Simulation summary

BaLaAuTeSe2 (space group No. 63)
functional: r²SCAN+rVV10
centre of gravity of the occupied Se 4p states with respect to the top of the valence band: -2.31 eV

silver gallium sulfide (AgGa4S7) (space group No. 31)
functional: r²SCAN+rVV10
centre of gravity of the occupied S 3p states with respect to the top of the valence band: -2.49 eV